Calculated properties

LDA gives LaTiAl₂O₆ in #164 (remark: doubtful: it includes the strain energy of another functional's geometry) a ΔEf of -3.2 eV per atom.
HSE06 predicts that Pb₂AuCuS₂F₂ in #115 (remark: doubtful: it includes the strain energy of another functional's geometry) has a ΔEf of -1.0 eV per atom.
PBEsol predicts that MgSO in Imm2 has a ΔEf of -1.3 eV per atom.
BLYP gives TaWB in P4/mbm a ΔEf of -0.4 eV per atom.
GAM gives LaScWO6 in P312 a ΔEf of -2.6 eV per atom.
MS2 predicts that HfAuSi2 in P4/nmm (remark: doubtful: it includes the strain energy of another functional's geometry) has a ΔEf of -0.3 eV per atom.
HSE06 predicts that Ti3TaMn4 in Fmmm (remark: doubtful: it includes the strain energy of another functional's geometry) has a ΔEf of 0.5 eV per atom.
LDA gives AuAl in #11 (remark: doubtful: it includes the strain energy of another functional's geometry) a ΔEf of -0.5 eV per atom. In experiments on AuAl (phase not stated), the formation enthalpy is -77.4 kJ/mol (assumed ordered).
TM predicts that Y₂AuCu in #26 (remark: doubtful: it includes the strain energy of another functional's geometry) has a ΔEf of -0.5 eV per atom.
PBEsol gives Ge₂SnSSe₂ in #5 (C2 ordering, 50% unlike pairs) (remark: doubtful: it relaxed to a cell whose proportions differ from the given one's by over 8%) a ΔEf of -0.3 eV per atom.
PBEsol predicts that CoNiSi₂ in #4 has a ΔEf of -0.6 eV per atom.
PBEsol predicts that Sr₃Sc₂TiO₉ in #164 has a ΔEf of -3.0 eV per atom.
LDA predicts that Cd₂Zn₃Se₅ in #119 (remark: doubtful: it includes the strain energy of another functional's geometry) has a ΔEf of -0.6 eV per atom.
r2SCAN predicts that TiPdNi₄ in #216 has a ΔEf of -0.3 eV per atom.
HSE06 gives Ti₅MoCu₄ in #123 (remark: doubtful) a ΔEf of -0.1 eV per atom.
MS-PBEl gives Pt₄S in #114 a ΔEf of 0.2 eV per atom.